cubic Mo3Fe2N (P4_132, no. 213) was studied in r²SCAN, where its Mo 4d orbital occupancy per atom equals 5.1, its centre of gravity of the occupied Mo 4d states with respect to the Fermi energy equals -3.00 eV, its Fe 3d orbital occupancy per atom equals 6.6, its centre of gravity of the occupied Fe 3d states with respect to the Fermi energy equals -2.76 eV, its N 2p orbital occupancy per atom equals 4.0 and its centre of gravity of the occupied N 2p states with respect to the Fermi energy equals -6.52 eV.

Within r²SCAN, tetragonal Zr5Ni4Al (P4/m, no. 83) is found to have an unscreened intraband plasma energy of 2.64 eV, a lowest of the three principal unscreened plasma energies of 2.20 eV, a lowest plasmon frequency of 15.55 eV, a quasi-static Q_LSPR (−ε1/ε2) at 633 nm of 0.07, a solar energy absorption of an opaque layer of 40 % and a daylight transmission at 10 nm thickness of 21 %.

CaZn2In (Fm-3m) was studied in r²SCAN, where its minimum calcium–zinc bond distance d_min equals 2.97 Å and its minimum zinc–indium bond distance d_min equals 2.97 Å.

tetragonal Fe2IrPd (P4/mmm, no. 123) was studied in r²SCAN (remark: metallic, and in good metals electrons carry most of the heat), where its Pugh ratio (K/G) equals 2.24, its P-wave velocity VP equals 5.12 km s⁻¹, its shear-wave speed cs equals 2.71 km s⁻¹, its mean sound speed equals 3.02 km s⁻¹, its Debye characteristic temperature equals 378 K and its minimal lattice thermal conductivity (k_min) equals 1.0 W/(m·K).

Within r²SCAN, Y3Au3Al8 (C2/m) is found to have a small-sphere absorption in water over the 400–700 nm range of 13 μm²/μm³ and a small-sphere absorption in water over the 700–1350 nm range of 4.6 μm²/μm³.

Within r2SCAN+rVV10 shifted to the HSE06 gap, monoclinic NbCl4 (C2/m, no. 12) is found to have a refractive index extrapolated to infinite wavelength of 2.24, an ε_inf of 5.00, a real part of the complex refractive index at 589 nm of 2.41, a static electronic birefringence of 0.370, a birefringence at 589 nm of 0.551 and a direct optical absorption onset E_onset at 1 μm⁻¹ of 2.63 eV.

Within r²SCAN, hexagonal Hf6PdAs2 (P-62m, no. 189) is found to have a ΔHf of -0.73 eV/atom.

Within r²SCAN, tetragonal NbNiRuGa (I-4m2, no. 119) is found to have an unscreened intraband plasma energy of 1.73 eV, a lowest of the three principal unscreened plasma energies of 1.56 eV, a lowest plasmon frequency of 16.96 eV, a solar energy absorption of an opaque layer of 42 %, a daylight transmission at 10 nm thickness of 13 % and a spectral width of the hyperbolic regime of 0.00 eV.

Within r2SCAN+U, triclinic CoAlF6 (P-1, no. 2) is found to have a Pugh ratio (K/G) of 0.86, a P-wave velocity VP of 5.40 km s⁻¹, a shear-wave speed cs of 3.65 km s⁻¹, a mean sound speed of 3.98 km s⁻¹, a Debye characteristic temperature of 530 K and a minimal lattice thermal conductivity (k_min) of 1.4 W/(m·K).

monoclinic Zr4Pd2In5 (P2/m, no. 10) was studied in r²SCAN (remark: metallic, and in good metals electrons carry most of the heat), where its Pugh ratio (K/G) equals 2.02, its P-wave velocity VP equals 4.48 km s⁻¹, its shear-wave speed cs equals 2.44 km s⁻¹, its mean sound speed equals 2.73 km s⁻¹, its Debye characteristic temperature equals 294 K and its minimal lattice thermal conductivity (k_min) equals 0.68 W/(m·K).

monoclinic C6H15BrN2O4 (P2_1, no. 4) was studied in HSE, where its calculated band-gap energy equals 6.63 eV.

monoclinic Ca[B(OH)4]2·2H2O (P2/c, no. 13) was studied in r2SCAN with spin–orbit coupling, where its SOC-induced valence-band spin splitting equals 0.00 meV, its k-linear spin-splitting coefficient of the valence band equals 0.00 eV Å, its CB spin splitting equals 0.00 meV and its k-linear conduction-band spin-splitting coefficient equals 0.00 eV Å.

Within r²SCAN, monoclinic Sr8Mn3N9 (P2_1/c, no. 14) is found to have a convex hull distance ΔE_hull of 4 meV/atom, a crystal binding energy relative to isolated atoms of 4.25 eV/atom and a crystallographic density Dx of 4.54 g/cm^3.

NaCl-type ScSe was studied in r²SCAN, where its small-sphere absorption in water over the 400–700 nm range equals 40 μm²/μm³ and its small-sphere absorption in water over the 700–1350 nm range equals 9.7 μm²/μm³.

Y3Ag3SnS8 (R-3m) was studied in r²SCAN, where its elastic constant C11 equals 119 GPa, its elastic constant C12 equals 45.0 GPa, its elastic constant C13 equals 41.2 GPa, its elastic constant C33 equals 73.8 GPa, its elastic constant C44 equals 8.4 GPa and its elastic constant C14 equals 2.6 GPa.

Within r²SCAN, monoclinic Sr3Pd4Sn4 (C2/m, no. 12) is found to have an ε1 at 633 nm of -6.1 and an absorptive part ε2 of the complex permittivity for 633 nm light of 8.9.